- AlSb (F-43m) with C replacing 3.12% of the Sb atoms (5.4×10²⁰ cm⁻³), periodic impurity array (q = 0), undoped r2SCAN+rVV10 latt. params., w/o SOC: TASK on r2SCAN geometries (remark: the same calculation in HSE06 missed its lab check) optical effective mass (undoped host with as many holes in rigid bands) 0.409 m_e, unscreened plasma energy (undoped host with as many holes in rigid bands) 1.34 eV
- bilayer of α-In2Se3-type Al2Se3 (fourfold side down) in AbBcA CbBaC stacking, stacking order: bottom → top, anions: uppercase: HSE06 on r2SCAN+rVV10 geometries (remark: not checked against measurements) calculated band gap 0.4 eV